Crystal & Case & Functional & Remark & Potential jump in a 2 V/nm applied perpendicular field [mV] \\
\hline
4-layer stack of BN in Ab Bc Ab Bc stacking & anions in capital letters, lowest plane first, field D/ε0 applied along the stacking axis, positive bottom to top, atoms not allowed to move, steps give the vacuum over the slab relative to that under it, omitting the drop the field alone would produce & r2SCAN+rVV10 & not checked against measurements & 1761.0 \\
3-layer stack of InSe in AbbA CaaC AbbA stacking & anions in capital letters, lowest plane first, field D/ε0 applied along the stacking axis, positive bottom to top, atoms not allowed to move, steps give the vacuum over the slab relative to that under it, omitting the drop the field alone would produce & rev-vdW-DF2 & not checked against measurements & 4481.5 \\